Computed values

r2SCAN gives an O atom (bonded to 2 In and 2 Zn; 3.56 Å from the defect) at interstitial H (charge +1; as a hydroxyl; nearest metals Zn at 2.4 Å, Zn at 2.5 Å, Zn at 2.6 Å, Ga at 2.6 Å and In at 2.6 Å) in a-InGaZnO₄ cooled at a rate of 270 × 10¹² K/s (remark: not checked against measurements; a learned potential made the glass; without the cell's charged background, about 0.2 eV higher per unit of positive charge; with the core hole its sign may differ) an initial-state O 1s binding-energy shift (relative to its element's mean in the defect-free film) of -0.07 eV and an initial-state O 1s binding-energy shift (relative to the same atom without the defect) of 0.38 eV.